First-principles data

Within DFT-r2SCAN, Mg2 O6 Sc1 Ta1 (space group R3, #146) (+1.5% biaxial strain parallel to (0001), zero out-of-plane strain) is found to have a calculated band-gap energy of 4.91 eV.
Ag1 Au1 Pt8 (space group P2/m, #10) was studied in DFT-r2SCAN, where its calculated band-gap energy equals 0.00 eV.